Calculated properties

Calculations on a neutral Sr vacancy (next to 4 As, 2 P and 8 Pd) in Sr2Pd3AsP2 (Immm) (32-atom cell, from the pure elements) with SG4 (remark: doubtful: it includes the strain energy of another functional's geometry) yield a defect formation enthalpy ΔHf of 4.15 eV. Calculations on a beryllium substitutional on boron (site 2 of 4) in B3P2As (#25) (1 out of 12) with DFT-r2SCAN yield a substitutional energy of 1.10 eV. With SCAN+rVV10, we obtain for a nickel substitutional on silver in AgAlO2 (#194) (1 out of 8) a net spin magnetisation per cell of 1 Bohr magnetons and a largest atomic spin magnetic moment of 0.815 Bohr magnetons. With DFT-r2SCAN, we obtain for Pb substituting for Ga in rock-salt GaTe (Fm-3m) (1 in 27) a length of lattice vector a of 5.896 Å, an average bond length at the dopant site (6 nearest neighbors) of 3.103 Å and a ΔV_atom/V_atom of 1.423 %.